According to PBEsol, CuAl3P2S2 [P-4m2] (remark: without LO-TO splitting) has a highest zone-center phonon frequency of 477 cm-1.

At the r²SCAN+D3(BJ) level, GePTe3 [R-3, #148] (remark: doubtful: it relaxed to a cell whose proportions differ from the given one's by over 8%; without LO-TO splitting) shows a highest zone-center phonon frequency of 299 cm-1.